Calculated properties

Formula  Symmetry  Functional  Remark  Result
tetragonal CrCoPt2  P4/mmm, No. 123  MS-PBEl  -  formation energy from the elements -0.26 eV/atom
theta-Al2Cu  I4/mcm  AM05  -  average DOS within approximately ±0.2 eV of the Fermi level 0.340 states/eV per atom
CsAu3S2  P-3m1  SevenNet-0 (machine-learned potential)  -  formation energy from the elements -0.51 eV/atom
orthorhombic ordered Al0.25Ga0.75P  Amm2, No. 38  HSE06  doubtful: it includes the strain energy of another functional's geometry  formation energy referenced to the P42/mnm phases of AlP and GaP 2.488 meV per atom